DFT results

1. AuZn(10-10) surface in P63/mmc, 13.6 Å thick film: DFT (PBEsol) density of states within about 0.2 eV of the Fermi level 0.286 states/eV per atom
2. ZrC, thin (001)-oriented layer, thickness of about 12 Å, with substitution of the outermost Zr by Ta: DFT (PBEsol) density of states within about 0.2 eV of the Fermi level 0.165 states/eV per atom
3. Ta2NbC3(10-10) surface in P-3m1, 5.4 Å thick film: DFT-LDA density of states within about 0.2 eV of the Fermi level 0.368 states/eV per atom
4. hcp Pt(11-20) surface, 8.3 Å thick film: PW91 density of states within about 0.2 eV of the Fermi level 2.145 states/eV per atom
5. Bi2Te3-type In2Te3 in R-3m, sheet, 1 layer: DFT (PBE) density of states within about 0.2 eV of the Fermi level 0.397 states/eV per atom
6. Sc2Al, thin (10-10)-oriented layer, thickness of about 13 Å, with substitution of the outermost Sc by Li: DFT (PBE) density of states within about 0.2 eV of the Fermi level 1.121 states/eV per atom
7. ZrNbC2 in R-3m: optB88-vdW density of states within about 0.2 eV of the Fermi level 0.324 states/eV per atom, mean Fermi velocity 6.138 10⁵ m/s
8. NbZn3, thin (111)-oriented layer, thickness of about 9 Å, with substitution of the outermost Zn by Ir: AM05 density of states within about 0.2 eV of the Fermi level 0.728 states/eV per atom
9. TiMoC in P3m1: DFT-LDA density of states within about 0.2 eV of the Fermi level 0.648 states/eV per atom, mean Fermi velocity 2.011 10⁵ m/s
10. TiRhCoAl(110) surface in P4mm, 6.4 Å thick film: DFT (PBE) density of states within about 0.2 eV of the Fermi level 0.530 states/eV per atom
11. ScAgGe(10-10) surface in P-62m, 15.7 Å thick film: DFT (PBEsol) density of states within about 0.2 eV of the Fermi level 0.414 states/eV per atom
12. LuOs2Si2(100) surface in I4/mmm, 4.1 Å thick film: r²SCAN+rVV10 density of states within about 0.2 eV of the Fermi level 0.907 states/eV per atom
13. BaSi2(11-20) surface in P6/mmm, 6.2 Å thick film: PBE+D3 density of states within about 0.2 eV of the Fermi level 0.424 states/eV per atom
14. CoFe(010) surface in Cmme, 7.9 Å thick film: DFT (PBEsol) density of states within about 0.2 eV of the Fermi level 1.142 states/eV per atom, spin polarisation near the Fermi level -66.05 %, largest spin moment on one atom 2.688 μB
15. alpha-Sn in Fd-3m: DFT-LDA (remark: doubtful) density of states within about 0.2 eV of the Fermi level 0.054 states/eV per atom
16. FeCl2 in P42/mnm: DFT (PBE) (remark: not the ground state; doubtful) density of states within about 0.2 eV of the Fermi level 1.183 states/eV per atom